First-principles data

Formula	Space group	System	Theory	Remark	Result
amorphous SiO2 with 4.1 OH per nm²	-	etch step (*O)SiF3 + CH3F(g) → *OCH3 + SiF4(g) (CH3F breaking the last Si-O back bond; once the site has reacted with 2 HF), at the Si that starts bonded to F at 1.56, F at 1.57, F at 1.57 and O at 1.60 Å, whose 1.60 Å bond breaks, 1.45 nm² cell	RPBE//r²SCAN+rVV10	r2SCAN+rVV10 missed its lab check on barriers; one patch of a glass that a learned potential made; one site of one small amorphous model; the surface is metastable, as it has a lower form	activation energy from the adsorbed state 2.31 eV; transition-state energy minus the sum of the isolated reactant energies 2.42 eV; reverse barrier height measured from the adsorbed product state 2.16 eV; effective barrier (largest energy rise from an earlier to a later state along the pathway, including desorption) 2.42 eV
one niobium atom incorporated on the nickel sublattice of NiSi at 0.3 Å below the Ni/Si-terminated (111) face	-	cell edges b₀ < a₀ < c₀, Nb sits off the site in the optimized structure	rev-vdW-DF2	-	height h of Nb above the top atoms of the bare surface -0.48 Å; distance of Nb from the ideal lattice position 1.31 Å; Nb–Si nearest-neighbour distance 2.46 Å; Nb–Ni nearest-neighbour distance 2.81 Å; AIM atomic charge q_Nb 0.84 e; maximum host-atom displacement 1.03 Å
wurtzite GaN	P63mc	Ba on Ga's site, charge -1, no free-carrier scattering, averaged over directions	HSE06 (partly with r²SCAN force constants) + T-matrix and Boltzmann transport	the same calculation in r2SCAN missed its lab check on dopants that give free carriers; the defect's scattering is probably a little low; from a small supercell, whose images affect the defect strongly	phonon thermal conductivity at 300 K and a defect density of 1 × 10¹⁷ cm⁻³ 237 W m-1 K-1; lattice thermal conductivity at 300 K for a defect concentration of 1 × 10¹⁸ cm⁻³ 224 W m-1 K-1; 300 K lattice thermal conductivity at a defect density of 1E19 cm-3 175 W m-1 K-1; phonon thermal conductivity at 300 K and a defect density of 1 × 10²⁰ cm⁻³ 82.5 W m-1 K-1
orthorhombic ZrTi2O	Cmmm, No. 65	DFT-r2SCAN optimised structure, c0 < a0 < b0	r2SCAN meta-GGA	-	ballistic conductance per unit area across the (001) plane 0.365 ×10¹⁵ S/m²; ballistic conductance per unit area across the (100) plane 0.594 ×10¹⁵ S/m²; ballistic conductance per unit area across the (010) plane 0.529 ×10¹⁵ S/m²; ballistic conductance per unit area across the (110) plane 0.580 ×10¹⁵ S/m²; ballistic conductance per unit area across the (101) plane 0.471 ×10¹⁵ S/m²; ballistic conductance per unit area across the (011) plane 0.403 ×10¹⁵ S/m²
MoSi2(10-11) surface reaction SiFI* → SiF* + I* (hexagonal crystal structure, Si-terminated slab)	-	-	optB88-vdW//rev-vdW-DF2	the same calculation in rev-vdW-DF2 missed its lab check; the surface itself rearranges	energy barrier for the surface reaction from the adsorbed initial state 0.38 eV
a shorted capacitor of polar (Pca21) ZrO2 (001) between Pd(111) electrodes	-	8 cation planes thick, fcc Pd strained to fit the film, abrupt single-domain model, polarization counted from cubic fluorite	RPBE on r²SCAN+rVV10 geometries	the same calculation in HSE06 missed its lab check; the electrode is strained by up to 5.9%	electron barrier height for polarization directed away from the interface 2.05 eV; Schottky barrier for electrons ΦBn (P toward the contact) 2.35 eV; EF − EV at the interface that the polarisation points away from 1.88 eV; Φp (P pointing toward the interface) 1.58 eV
N on O's site in amorphous In-Zn oxide (In:Zn = 1:5)	-	at an O site originally bonded to Zn at 1.93 Å, Zn at 1.99 Å, Zn at 2.04 Å, Zn at 2.07 Å	r2SCAN meta-GGA	a learned potential made the glass; not checked against measurements, and a related check on crystals missed; a single hole may be bound too weakly; one site in one model; in a larger cell the conduction band may take its electrons	effective electron correlation energy (U) 0.07 eV
prereaction complex for gas-phase formation of Rh(NH2NH)F5 and HF from RhF6 and N2H4 by protonolysis	-	total spin 3/2	PBE0-D3(BJ)//ωB97X-D3(BJ)	not checked against measurements	enthalpy change from the free reactants at 298 K -314.7 kJ mol⁻¹
biaxially strained H-covered Si(001)-(2×1), ε = +3.0%	-	reaction SiCl2(g) + H* → SiHCl2* (insertion in a surface bond) at a surface Si atom, 2.51 nm² supercell	transition-state theory on HSE06-D3(BJ)//r²SCAN+rVV10	not checked against measurements	log10 k_ads→TS (k in s⁻¹) at 800 °C 8.7; log10 k_ads→TS (k in s⁻¹) at 1000 °C 9.3
magnesium aluminate spinel	Fd-3m, No. 227	substitutional carbon on the oxygen site	r²SCAN with HSE06 band edges	the host's gap may be too narrow	ε(1+/0) − Ev 3.09 eV; Ec − ε(1+/0) 4.10 eV; ε(0/1−) − Ev 4.20 eV; Ec − ε(0/1−) 2.98 eV; ε(1−/2−) − Ev 5.43 eV; Ec − ε(1−/2−) 1.75 eV
threefold-coordinated Si atom bonded to two Si and one O, close to the HfSiO4/Si(001) interface	-	0.6 Å into the Si from interface 2, the lower (001) face of Si against HfSiO4, total charge 0, reaction: Si• + HF → Si-F + H	HISS	one path at one site in one model; the released atom ends up bonded, not free; an end point may not be fully relaxed; the path dips below its start; not checked against measurements	initial-state energy relative to the isolated neutral dangling bond and gas-phase HF -0.17 eV
the aqueous equilibrium [Ru(CH3N5)(OH)(H2O)4]²⁺ ⇌ [Ru(CH3N5)(OH)2(H2O)3]⁺ + H⁺	-	ligand, in any protonation state: 5-aminotetrazolate	LC-ωPBE-D3(BJ)/SMD//B3LYP-D4 with no outer waters and a literature proton hydration energy	the same calculation in ωB97M-V/SMD missed its lab check; the method's mean absolute error on like measurements is 4.1 log units	dissociation constant (pKa, 25 °C) 1.1